DFT results

threefold-coordinated C atom (Si_3≡C•) near the interface of SiO2 on polar 4H-SiC faces, 0.8 Å into the 4H-SiC from interface 2, the C face, (000-1), of 4H-SiC against SiO2, total charge 0, reaction: C• + HF → C-F + H by LC-ωPBE (remark: one path at one site in one model; not checked against measurements) -> forward barrier 3.59 eV, reverse barrier 1.09 eV, reaction energy (final less initial state) 2.50 eV
SiO2 on pseudomorphic Si0.75Ge0.25(001) with the in-plane lattice constant of Si, Si dangling bond (backed by two Si and one Ge, a centre of the Pb family) near the interface, 0.9 Å into the Si0.75Ge0.25 from interface 1, total charge 0, reaction: Si• + H2O → Si-OH + H by HSE (remark: one path at one site in one model; the released atom ends up bonded, not free; not checked against measurements) -> forward barrier 1.00 eV